Simulation summary

- RhTi [R-3m], (11-20) slab, 8.8 Å film: PBEsol density of states within about 0.2 eV of the Fermi level 1.080 states/eV per atom